Calculated properties

amorphous Nb39Hf33Zr28 oxide by r2SCAN+rVV10 (remark: a learned potential made the glass; this method failed its lab check; its conductivities tend to be low) => Allen–Feldman thermal conductivity κAF at T = 100 K 0.413 W/mK, Allen–Feldman thermal conductivity κAF at T = 150 K 0.580 W/mK, Allen–Feldman thermal conductivity κAF at T = 200 K 0.705 W/mK, Allen–Feldman thermal conductivity κAF at T = 250 K 0.797 W/mK, Allen–Feldman thermal conductivity κAF at T = 400 K 0.950 W/mK, Allen–Feldman thermal conductivity κAF at T = 500 K 0.999 W/mK
glassy iron-cobalt-phosphorus (48 at.% Fe, 40 at.% Co and 12 at.% P) by r²SCAN (remark: a learned potential made the glass; this method failed its lab check) => κ_lat at room temperature 0.97 W/mK